Simulation summary

At the HSE level, an interstitial Ti atom in FeSi-type ruthenium monosilicide in P213, No. 198 (remark: this charge state isn't settled) shows a nearest-neighbor Ti-Si distance (charge state +4) of 2.32 Å.
At the PBEsol + Boltzmann transport with a constant mean free path level, NaSn5 in P-421m, No. 113 (r2SCAN structure) (remark: the same calculation in r2SCAN missed its lab check; so anisotropic that a polycrystal's value can lie far from the mean) shows an apparent carrier concentration from the magnitude of the mean Hall coefficient at 295 K of 0.550 ×10²² cm⁻³ and a Hall mobility μH at 295 K per nanometer of mean free path of 3.95 cm² V⁻¹ s⁻¹.
According to HSE, N on O's site in cubic Y2O3 in Ia-3 (charge +3, spin 1, about C1 symmetry, nucleus: O with 4 Y at 2.28 to 2.31 Å, 2.88 Å from the atom with the most spin) (remark: this charge is never the stable one) has a ¹⁷O HFC principal value Aii (lowest in magnitude) of 0.05 MHz, a ¹⁷O principal hyperfine coupling constant (middle by magnitude) of 0.08 MHz, a ¹⁷O principal hyperfine coupling constant (largest in magnitude) of -8.38 MHz and a core correction A1c to the ¹⁷O Fermi-contact hyperfine coupling of 2.18 MHz.
At the HSE06 on r2SCAN geometries level, a Zn atom (bonded to 5 O at 2.03 to 2.18 Å) in a-InGaZnO4 (cooling rate 3 K/ps) (defect-free, quenched sample 8) (remark: such values missed their lab check; a learned potential made the glass) shows a ⁶⁷Zn NQCC (C_Q) of 22.6 MHz.
At the r²SCAN level, substitutional S on Si sites at the (011) twin boundary of C54-TiSi2 (one solute atom per 1.13 nm², with a the shortest axis and c the longest) (remark: not checked against measurements) shows an E_seg at the most stable segregation site, relative to a substitutional site in bulk TiSi2 (negative if bound) of 0.05 eV.
According to RPBE, a defect pair of a Ge substitutional and a Nb vacancy in niobium metal (Nb) (in the lowest form on its migration path) (remark: the same calculation in PBEsol missed its lab check) has a trace of the relaxation volume tensor of -11.7 Å³.
At the transition-state theory on optB88-vdW//r2SCAN+rVV10 (no better than guessing on published processes) level, the initial uptake of HfCl4 after the inhibitor acetylacetone (enol) (100 Pa; a full layer wherever it stays) on Pt(111) (clean) vs. a-SiO2 (4.1 OH nm⁻²) (precursor at 10 Pa) (remark: r2SCAN+rVV10 missed its lab check on sticking probabilities; first steps on ideal surfaces, not a film's selectivity; one patch of a glass that a learned potential made; the slab has a lower form; this approach missed its lab check on selectivity) shows a log10 of the ratio of the uptake rate on Pt(111) to that on SiO2 at 150 °C of -0.6, a log10 of the ratio of the uptake rate on Pt(111) to that on SiO2 at 250 °C of -1.2 and a log10 of the ratio of the uptake rate on Pt(111) to that on SiO2 at 350 °C of -1.6.
According to r2SCAN+rVV10, adsorption structure of H2S on bare, non-hydroxylated α-Al2O3(1-102) (coverage 0.82 per nm², intact) (remark: at best metastable, as a reacted form is lower in r2SCAN+rVV10) has an adsorbate charge state from Bader charge analysis (net charge, electron gain negative) of 0.02 e and a VL shift upon adsorption of -0.50 eV.
At the r2SCAN+rVV10 level, the ligand transfer F* + Si(CH3)4 → CH3* + SiF(CH3)3, which hands CH3 to a top Zr atom (originally bonded to 6 F) on (100) surface of β-ZrF4 (1.54 nm² cell) shows a C-Zr separation at the saddle point (bond formed in the reaction) of 2.32 Å, a Si-F separation at the saddle point (bond formed in the reaction) of 2.05 Å, a silicon-carbon distance in the transition-state geometry, for the bond that breaks of 2.54 Å, a fluorine-zirconium distance in the transition-state geometry, for the bond that breaks of 2.00 Å and a lower bound on the imaginary frequency of the transition state of 212 cm⁻¹.
According to transition-state theory on r2SCAN+rVV10, the reaction [C4H9S]* + Mo(MeCp)(CO)2(NO) → [C4H9S]Mo(MeCp)(CO)(NO)* + CO (Mo(MeCp)(CO)2(NO) = dicarbonyl(methylcyclopentadienyl)(nitrosyl)molybdenum) at a full inhibitor layer of butanethiol (bound by BuSH → C4H9S* + ½ H2; 5.6 per nm²) on bare TiN(100) (1.78 nm² cell, gas at 10 Pa) (remark: not checked against measurements; from a constrained structure, not a true saddle; the final products' energy is unknown; the reference layer relaxed to a lower form; with estimated vibrations) has a log10 of the net turnover frequency in s⁻¹ at 150 °C, neglecting competing reactions of -48.6, a log10 of the net turnover frequency in s⁻¹ at 250 °C, neglecting competing reactions of -40.0 and a log10 of the net turnover frequency in s⁻¹ at 350 °C, neglecting competing reactions of -34.1.
At the HSE level, ScAlGe in Cmcm, No. 63 (r2SCAN structure, axes a < c < b) shows an areal ballistic conductance for transport normal to the (001) plane of 0.330 ×10¹⁵ S/m², an areal ballistic conductance for transport normal to the (100) plane of 0.477 ×10¹⁵ S/m², an areal ballistic conductance for transport normal to the (010) plane of 0.317 ×10¹⁵ S/m², an areal ballistic conductance for transport normal to the (110) plane of 0.461 ×10¹⁵ S/m², an areal ballistic conductance for transport normal to the (101) plane of 0.432 ×10¹⁵ S/m² and an areal ballistic conductance for transport normal to the (011) plane of 0.336 ×10¹⁵ S/m².
At the RPBE//r2SCAN+rVV10 level, the reaction SiMe3(NMe2) → SiMe3* + NMe2* (SiMe3(NMe2) = (dimethylamino)trimethylsilane) on bare tetragonal W2N(001), of the β-Mo2N type (1.46 nm² cell) (remark: r2SCAN+rVV10 missed its lab check on barriers; a lower path may exist; a structure isn't fully relaxed; its electronic state is in doubt; the slab has a lower form) shows an activation energy Ea referenced to the adsorbed state of 1.10 eV and a ΔE‡ relative to the separated reactants of 1.55 eV.
According to r²SCAN, a Ga atom (bonded to 4 O; 3.74 Å from the defect) at interstitial H (charge -1; as H on metal; nearest metals Zn at 1.6 Å, Ga at 2.4 Å, Zn at 2.8 Å, Zn at 2.9 Å and Zn at 3.0 Å) in a-In–Ga–Zn–O with cation ratio In:Ga:Zn = 1:3:6 (remark: such values missed their lab check; a learned potential made the glass; usually not the lowest form at this charge) has a quadrupole interaction constant C_Q of the ⁷¹Ga nucleus of -20.7 MHz and an EFG asymmetry parameter η of 0.78.
According to r2SCAN+rVV10//rev-vdW-DF2, Mo(CH2CHCHCH2)(CH2CHCCH2)/Mo(110) (remark: the same calculation in rev-vdW-DF2 missed its lab check) has a formation energy, ΔE_form, using solid Mo, CH4 gas and H2 gas as references of 5.88 eV.
At the rev-vdW-DF2//r2SCAN+rVV10 level, the ligand transfer F* + Al(C2H5)3 → C2H5* + AlF(C2H5)2, which hands C2H5 to a top Zn atom (originally bonded to 4 F and 1 O) on fluorinated (10-10) facet of wurtzite-phase ZnO carrying 11.9 F per square nanometre (1.34 nm² cell) (remark: not checked against measurements; the surface is metastable, as it has a lower form) shows an energy change of reaction, separated reactants to products after desorption of -0.64 eV.
At the HSE06 on r2SCAN geometries level, an O atom (bonded to 2 In, 1 Ga and 1 Zn; 3.46 Å from the defect) at an O vacancy (charge 0; the missing O was bonded to 3 In; nearest metals In at 1.3 Å, In at 2.2 Å, In at 3.0 Å, Zn at 3.3 Å and In at 3.3 Å) in a-In–Ga–Zn–O with cation ratio In:Ga:Zn = 5:1:6 (remark: such values missed their lab check; a learned potential made the glass; includes a lasting rearrangement of the glass) shows a ¹⁷O quadrupole coupling C_Q (eQV_zz/h) of -1.89 MHz.
At the CCSD(T)//ωB97X-D3(BJ) level, Br⁺ fragment ion production via e⁻ + OsBr2 → OsBr + Br⁺ + 2e⁻ in the gas phase (remark: not checked against measurements; includes a large, rough spin-orbit shift) shows a thermochemical onset at 0 K of 15.23 eV.
According to ωB97M-V/SMD//B3LYP-D4 with no outer waters, aqueous [BiF5]²⁻ (distorted square pyramidal, singlet) has an E_HOMO of -9.630 eV, an ε_LUMO (orbital may be diffuse) of 1.271 eV, a continuum solvation energy of -862.0 kJ/mol and a total dipole moment (COM origin) of 7.71 D.
According to r2SCAN+rVV10, tetragonal (P42/nmc) ZrO2 with Te on 3.12% of the cation sites (stress-free, one quasi-random Zr31TeO64 cell) (remark: this method missed its lab check) has a mean static relative permittivity at constant strain of 50.0, a smallest principal value of εr^S (static) of 19.1, an intermediate principal value of the clamped static dielectric tensor of 63.8 and a greatest principal value of the static relative permittivity tensor at zero strain change of 66.9.
According to r2SCAN+rVV10, (benzene)(1,3-cyclohexadiene)ruthenium adsorbed on a full inhibitor layer of bis(dimethylamino)dimethylsilane (bound by SiMe2(NMe2)2 + H* → SiC4H12N* + C2H7N; 2.1 per nm²) on a-SiO2 (4.1 OH/nm²) (1.45 nm² cell) (remark: not checked against measurements; one patch of a glass that a learned potential made; the slab has a lower form) has a molecular adsorption energy (negative if bound) of -0.77 eV.
At the CCSD(T)-corrected RPA+rSE//r2SCAN+rVV10 level, HfCl4 on C(100)-(2×1):H with one H per dimer carbon (coverage 0.99 per nm², intact) (remark: not checked against measurements) shows an adsorption energy E_ads (negative = exothermic) of -0.38 eV.
At the r2SCAN-D4/SMD//B3LYP-D4 level, scission of the Si–N bond in a corner Si(OH)-NH moiety of the Si4(NH)6 cage, a molecular model of silicon nitride with H substituents at the remaining corners, by aqueous F⁻ (3 further explicit waters, etchant at 1 mol/L, associative path) (remark: this method missed its lab check) shows a Gibbs energy ΔG of the post-reactive complex relative to the reactants at infinite separation (25 °C) of -74.7 kJ/mol.
At the ωB97X-D3(BJ) level, gaseous TaCl5(NH3) (name: amminepentachlorotantalum) shows a ZPVE of 1.257 eV.
According to r2SCAN-D4//PBE0-D3(BJ), the gas-phase reaction GeMe(OH)3 → Ge(OH)3 + Me has a reaction enthalpy for bond cleavage at 298 K of 312.0 kJ/mol.